DFT results

With ωB97X-D3(BJ), we obtain for the gas-phase ligand exchange Ir(EtCp)(cod) + AlH3 → IrH(cod) + AlH2(EtCp) (cod: 1,5-cyclooctadiene) a distance between the newly bonded Ir and H atoms in the first product of 1.64 Å, a MBO(Ir–H) for the new bond in the first product of 0.91, a net atomic charge of Ir in the first product by Hirshfeld partitioning of 0.16 e, an Al-C bond length in the second product (bond formed by the reaction) of 2.22 Å, a Mayer bond order between the newly bonded Al and C atoms in the second product of 1.87 and a q(Al) (Hirshfeld, second product) of 0.39 e.